Computed values

1. bare Si(100) in the p(2×2) buckled-dimer reconstruction, PCl3 adsorbed, cell footprint 1.18 nm²: r²SCAN+rVV10 minimum interatomic distance between P of the adsorbed molecule and Si of the substrate surface 2.30 Å
2. amorphous SiO2 dried to 1.4 free OH per nm², with strained Si atoms exposed, (tert-butyl)phosphine adsorbed, cell footprint 1.45 nm²: r²SCAN+rVV10 (remark: one patch of a glass that a learned potential made; the slab has a lower form) minimum interatomic distance between P of the adsorbed molecule and Si of the substrate surface 2.32 Å, net charge of the adsorbed molecule by Bader charge analysis 0.13 e
3. bare Si0.5Ge0.5(100), with buckled dimers (p(2×2)), (tert-butyl)phosphine adsorbed, 1.22 nm² cell: r²SCAN+rVV10 (remark: one random arrangement of the alloy) minimum interatomic distance between P of the adsorbed molecule and Si of the substrate surface 2.29 Å